Computed values

| Compound | Case | Functional | Remark | Lowest diagonal component of the elastic dipole tensor in its principal axes, for charge state -1 and a Fermi level at the valence band edge (positive if it swells the crystal) [eV] | Intermediate principal component of the defect elastic dipole in charge state -1, Fermi energy at the valence-band maximum, positive for a defect that expands the host [eV] | Maximum eigenvalue of the elastic dipole tensor Pij for q = -1 and EF = E_VBM (positive = expansive) [eV] |
|---|---|---|---|---|---|---|
| monoclinic hafnium dioxide | Mg–vacancy complex (Mg_Hf–V_O), lowest-energy structure taken separately for each charge | DFT-r2SCAN | the supercell may bias an open shell's anisotropy; not checked against measurements | -5.3 | -2.6 | 3.5 |